{"formula": "manganese sulfide (MnS)", "sg": "I-4m2", "case": "under biaxial strain of -1% in the (001) plane", "xc": "GGA-PBE", "unit-cell parameter a [angstrom]": 3.878, "c-axis lattice parameter [angstrom]": 5.457, "mass density [g/cm^3]": 3.520, "⟨dNN⟩ [angstrom]": 2.371, "shortest S nearest-neighbour distance [angstrom]": 2.371, "longest center-to-vertex distance in the S coordination polyhedron [angstrom]": 2.371, "measured": "unstrained MnS (Fm-3m): density 3990 kg/m³ (298 K)"}
{"formula": "SnTiS4", "sg": "P2/m", "xc": "PBE+D3(BJ)", "mass density [g/cm^3]": 3.987, "⟨dNN⟩ [angstrom]": 2.467, "unit-cell parameter a [angstrom]": 5.588, "b [angstrom]": 3.522, "c-axis lattice parameter [angstrom]": 6.240, "∠(a, c) of the conventional cell [degrees]": 91.21}
{"formula": "SnSi3C4", "sg": "P3m1", "case": "+1.5% biaxial strain in the (0001) plane", "xc": "GW (G0W0 from PBE)", "calculated min. direct gap [eV]": 3.482}
{"formula": "PbZnSSe", "sg": "Pmm2", "xc": "GGA-PBEsol", "volume [Å³/atom]": 27.6}
{"formula": "β-yttrium disilicate", "case": "(001)-plane biaxial strain: +3%, cell clamped out of plane", "xc": "GGA-PBEsol", "remark": "doubtful", "hole conductivity effective mass (directional harmonic mean) [m_e]": 2.107}
{"formula": "orthorhombic zinc silicon nitride", "xc": "GGA-PBE", "electron band mass [m_e]": 0.33}
{"formula": "Ge2BiGaTe5", "sg": "R3m", "case": "using the Ge2BiSbTe5 cell parameters", "xc": "rev-vdW-DF2", "N(E) within ~0.2 eV of EF [states/eV per atom]": 0.312}
{"formula": "BaAl2ZrO6", "sg": "R32", "xc": "rigid-ion Morse (force field)", "remark": "without LO-TO splitting", "highest phonon wavenumber at q = 0 (without LO–TO splitting) [cm-1]": 866}